At the HISS+SOC level, Zr4C3O (Pm-3m, #221) (remark: doubtful: the cell and its end members may not have kept one structure) shows a ZrC–ZrO mixing energy (Fm-3m endmembers as reference) of -154.2 meV/atom.